Calculated properties

strontium lead tin oxide (SrPbSn2O6) (I-42m) by DFT-LDA → electron effective mass m* 0.42 m_0
La3Fe2O7 (I4/mmm) by MACE-MPA-0 (machine-learned potential) → frequency of the lowest Γ-point optical mode (negative values denote imaginary frequencies) -292.8 cm-1
intermetallic CoNi8 (I4/mmm) by DFT-LDA → magnetic moment per atom 0.72 Bohr magnetons per atom
tetragonal dichromium boride, +1% uniaxial strain along [001] by hybrid DFT (HSE06) → N(E) within ~0.2 eV of EF 0.380 states/eV per atom, E(ε) − E(0) 1.341 meV per atom, uniaxial tensile stress (negative in compression) 4.325 GPa
Hf2Zr2Se7Te (Cm) by r2SCAN+SOC → N(E) within ~0.4 eV of EF 0.134 states/eV per atom
Mg2Cd8S6TeSe3 (Pm), at 2 GPa by DFT (PBEsol) → average volume per atom 25.3 Å³/atom
YSc3Sb3Te (Immm), Immm order with 50% unlike pairs by PET-OMat-S (machine-learned potential) → Hill shear modulus 32.50 GPa, E_Hill 82.87 GPa, Γ-point frequency of the computational cell's topmost phonon branch 201.8 cm-1, E − E(Amm2 ordering) 14.55 meV per atom, Poisson's ratio from the Hill-averaged bulk and shear moduli 0.275, polycrystalline longitudinal sound velocity 4.341 km/s
SrCaO2 (R-3m), -1% biaxial strain in the (0001) plane by rigid-ion Morse (force field) → E(ε) − E(0) 1.359 meV per atom, direction-averaged in-plane stress σip (positive for tension) -1.474 GPa